We ran PBEsol on the (111) surface of cubic Cs₂UBr₆ (cesium hexabromouranate(IV)) (space group Fm3̄m) (film 19.1 angstroms in thickness) (remark: doubtful: the run may have ended in a false, metastable or unconverged electronic or spin state) and found that its surface energy is 0.08 J m⁻².

We ran BEEF-vdW on the (100) surface of tetragonal CaRuNiSi₂ (space group I4̄m2) (film 5.9 angstroms in thickness) (remark: doubtful: it includes the strain energy of another functional's geometry) and found that its surface energy is 1.68 J m⁻².

When the (100) surface of tetragonal YTiNbIr₂ (space group I4̄m2) (film 8.6 angstroms in thickness) is calculated with MS-PBEl (remark: doubtful: it includes the strain energy of another functional's geometry), the surface energy is 2.02 J m⁻².

When the (100) surface of MgPtPd4 (space group Cmmm) (7.8 Å film) is calculated with PBEsol, the surface energy is 1.86 J m⁻².

When the (001) surface of tetragonal Cs₄PtO₄ (space group I4/m) (film 8.8 angstroms in thickness) is calculated with PBEsol, the surface energy is 0.21 J m⁻².

When the (111) surface of Y6In2C (space group Fm-3m) (11.2 Å film) is calculated with PBEsol, the surface energy is 1.08 J m⁻².

When the (110) surface of orthorhombic V₂Ni₃ (space group Cmcm) (film 8.3 angstroms in thickness) is calculated with MACE-MPA-0 (machine-learned potential), the surface energy is 2.50 J m⁻².

We ran r²SCAN on the (10-10) surface of ScPd2Ga (space group P63/mmc) (3.7 Å film) and found that its surface energy is 1.80 J m⁻².

When the (110) surface of cubic ZrAu₂Ga (space group Fm3̄m) (film 7.0 angstroms in thickness) is calculated with PBEsol+SOC, the surface energy is 1.32 J m⁻².

When the (010) surface of La5YAs6 (space group C2/m) (19.3 Å film) is calculated with r²SCAN, the surface energy is 1.20 J m⁻².

When the (110) surface of tetragonal MgHfZrAg (space group P4mm) (film 6.7 angstroms in thickness) is calculated with r²SCAN, the surface energy is 1.62 J m⁻².

When the (101̄0) surface of hexagonal SrRuGe₃ (space group P6₃/mmc) (film 10.6 angstroms in thickness) is calculated with HSE06 (remark: doubtful: it includes the strain energy of another functional's geometry), the surface energy is 1.20 J m⁻².